Calculated properties

- rutile zinc fluoride, electrons: HSE06 with spin–orbit coupling highest power factor over relaxation time (300 K) 2.8 ×10¹⁰ W/(m K² s), highest power factor over relaxation time (600 K) 7.9 ×10¹⁰ W/(m K² s), highest power factor over relaxation time (900 K) 14 ×10¹⁰ W/(m K² s)
- CoVO₄ [Cmcm]: r2SCAN+U highest phonon frequency 1018 cm-1, highest longitudinal phonon frequency at gamma 1015 cm-1, mean phonon frequency 452 cm-1, Debye temperature of the mean phonon frequency 868 K, widest phonon gap 99 cm-1, zero point energy 84.1 meV/atom
- Ba₃GdInS₆ [R3̄c], temperature: 600 K: r2SCAN+rVV10 lattice thermal conductivity 1.1 W/(m K), isotopically pure lattice thermal conductivity 1.1 W/(m K), lattice thermal conductivity in 100 nm grains 0.87 W/(m K), lattice thermal diffusivity 0.69 mm²/s, isochoric heat capacity 1.53 MJ/(m³ K), heat capacity weighted anharmonic linewidth percent of frequency 6.1
- Li₂CeN₂ [P3̄m1], holes: r2SCAN with spin–orbit coupling (remark: The undoped crystal's own electrons and holes change the coefficient by 10 μV/K or more up to 10¹⁸ per cm³ at 900 K, and the second set's often at heavier doping and lower temperature too. Those values hang on the gap, and on giving electrons and holes the same relaxation time. r2SCAN usually makes a gap too narrow. HSE06 gives these bands a gap of 2.68 eV) highest power factor over relaxation time (with a coefficient of at least 100 microvolt per K, 300 K) 8.4 ×10¹⁰ W/(m K² s)
- manganese gallium selenide [I4̄2m], temperature: 600 K: r²SCAN lattice thermal conductivity within one 100 nm grain (a) 3.3 W/(m K), lattice thermal conductivity within one 100 nm grain (b) 3.3 W/(m K), lattice thermal conductivity within one 100 nm grain (c) 1.5 W/(m K)
- HgMnTe₂ [R3m]: r2SCAN+rVV10 vibrational free energy (50 K) 15 meV/atom, vibrational free energy (100 K) 5 meV/atom, vibrational free energy (200 K) -31 meV/atom, vibrational free energy (298 K) -78 meV/atom, vibrational free energy (600 K) -268 meV/atom, vibrational free energy (1000 K) -579 meV/atom
- Ba3GeO5 [I4/mcm], holes: r2SCAN with spin–orbit coupling Seebeck coefficient at 300 K (doping 1e+18 per cm³) 732 μV/K, Seebeck coefficient at 300 K (doping 1e+19 per cm³) 534 μV/K, Seebeck coefficient at 300 K (doping 1e+20 per cm³) 339 μV/K, Seebeck coefficient at 300 K (doping 1e+21 per cm³) 157 μV/K
- AgPt(SO₄)₂ [C2/m]: r²SCAN (remark: without LO-TO splitting) top optical phonon 1298 cm-1
- cubic antiperovskite La₃AlN: r²SCAN phonon energy below which half of the resistivity at 77 K lies 11 meV
- CoMoTeO₆ [P2₁2₁2], temperature: 300 K: r2SCAN+U+rVV10 frequency below which heat is carried (50%) 54 cm-1, frequency below which heat is carried (90%) 223 cm-1
- CaZnTi₂O₆ [C2/c]: r²SCAN isochoric specific heat at 298 K 0.634 J/(g K)
- silicon telluride [P3̄1m]: r2SCAN+rVV10 mean phonon frequency (Si) 261 cm-1, mean phonon frequency (Te) 97 cm-1
- CuAlGeS₄ [I4̄]: r²SCAN elastic constant (C11) 79.3 GPa, elastic constant (C12) 36.1 GPa, elastic constant (C13) 40.5 GPa, elastic constant (C33) 85.0 GPa, elastic constant (C44) 44.7 GPa, elastic constant (C66) 47.2 GPa
- langasite-type BTGS, temperature: 600 K: r²SCAN median free path (heat carriers) 20 nm, median speed (heat carriers) 2.6 km/s, median lifetime (heat carriers) 6.3 ps
- ScSeS [C2/m]: r²SCAN mean phonon frequency (Sc) 200 cm-1, mean phonon frequency (Se) 138 cm-1, mean phonon frequency (S) 233 cm-1
- fergusonite LuNbO4 [C2/c]: r²SCAN mean on site force constant (Lu) 211 N/m, mean on site force constant (Nb) 596 N/m, mean on site force constant (O) 227 N/m